compound & space group & functional & remark & energy of mixing ΔE$_{mix}$ (reference states: HfZr$_2$Pt$_2$NiAl$_3$ and HfZr$_2$Au$_2$NiAl$_3$, both in space group Amm2) [meV per atom] \\
\hline
Hf$_2$Zr$_4$Pt$_3$AuNi$_2$Al$_6$ & Cm & SevenNet-l3i5 (machine-learned potential) & doubtful: the cell and its end members may not have kept one structure & 5.963 \\